[r2SCAN meta-GGA] Sr2SnS4 (P2_1/m): formation energy per atom = -1.62 eV per atom
[r2SCAN meta-GGA] Pb3CdSe2Te2 (R3m): formation energy per atom = -0.56 eV per atom
[r²SCAN+SOC] L12 Pt3In (Pm-3m): formation energy per atom = -0.40 eV per atom
[r²SCAN+SOC] SrAgIn2Ge (I4mm): formation energy per atom = -0.42 eV per atom
[LAK] CrSi2 (I4/mmm): formation energy per atom = -0.09 eV per atom; vs experiment: CrSi2 (hexagonal, P6222): formation enthalpy -100.5 kJ/mol (298 K)
[WC] LiMgHgSb (F-43m): formation energy per atom = -0.52 eV per atom
[BLYP] ZrPtPdZn (I-4m2): formation energy per atom = -0.79 eV per atom
[PET-OMat-S (machine-learned potential)] BaVN3 (Cmcm): formation energy per atom = -0.89 eV per atom
[RPA@r²SCAN] Cu2InN (R-3m): formation energy per atom = 0.57 eV per atom
[DFT (PBEsol)] SrRhZn (P4/nmm): formation energy per atom = -0.27 eV per atom
[r²SCAN+SOC] Ag2CuSn (P4/mmm): formation energy per atom = 0.11 eV per atom
[PET-OMAD-S (machine-learned potential)] Sr2AuAs (Fm-3m): formation energy per atom = -0.94 eV per atom
[BEEF-vdW] Li2ZnSnTe4 (I-42m): formation energy per atom = -0.58 eV per atom
[SOGGA] In3GaAs3Sb (Pm): formation energy per atom = -0.11 eV per atom
[DFT (PBEsol)] Mg2B (R-3m): formation energy per atom = -0.05 eV per atom
[DFT-LDA] BeZnSi2P4 (I-4) (remark: doubtful: it includes the strain energy of another functional's geometry): formation energy per atom = -0.35 eV per atom
[DFT-LDA] Mn3HgTe4 (R3m) (remark: not the ground state; doubtful: it includes the strain energy of another functional's geometry): formation energy per atom = 0.42 eV per atom
[N12] Nb2WAlC2 (P6_3mc): formation energy per atom = -0.48 eV per atom
[RPA@r²SCAN] GaWCN (P3m1): formation energy per atom = 0.18 eV per atom
[RPA@PBEsol] Co3Si (Fm-3m) (remark: doubtful: it includes the strain energy of another functional's geometry): formation energy per atom = -0.20 eV per atom
[HSE06 hybrid DFT] Ca2Pd3Au (R-3m): formation energy per atom = -0.80 eV per atom
[DFT (PBEsol)] Mg3GaO (Pm-3m): formation energy per atom = -1.01 eV per atom
[DFT (PBEsol)] SrZn2O3 (Cmmm): formation energy per atom = -1.72 eV per atom
[MACE-MPA-0 (machine-learned potential)] Zr3TiSi4 (Pm): formation energy per atom = -0.88 eV per atom
[DFT (PBEsol)] BePb3S2Te2 (R3m): formation energy per atom = -0.27 eV per atom
[BLYP] MgZn3Te4 (P3m1): formation energy per atom = -0.63 eV per atom
[PET-MAD-S 1.6+D3(BJ) (machine-learned potential)] Ca6S5 (C2/m): formation energy per atom = -2.29 eV per atom
[DFT (PBEsol)] BeSiBi2 (I-42d): formation energy per atom = 0.33 eV per atom
[r2SCAN meta-GGA] RbGeSbI6 (P312): formation energy per atom = -0.80 eV per atom
[r2SCAN meta-GGA] Sr2Ca4TeSe2S3 (C2): formation energy per atom = -2.30 eV per atom
[r²SCAN+rVV10] BaPtBiO6 (P312): formation energy per atom = -1.35 eV per atom
[SevenNet-l3i5 (machine-learned potential)] Sc2InAlN4 (P3m1): formation energy per atom = -1.11 eV per atom